[DFT (LDA)] AuCd2AlTe4 [#121] (remark: doubtful: the gap is so narrow that the bands may be inverted): conduction-band effective mass = 0.03 m₀
[rSCAN] LiLuTe2 [#166]: conduction-band effective mass = 0.38 m₀
[DFT-r2SCAN] Rb2LiI3Br6 [C2/m]: conduction-band effective mass = 0.89 m₀
[mTASK] Ca4Hf3O10 [I4/mmm]: conduction-band effective mass = 0.55 m₀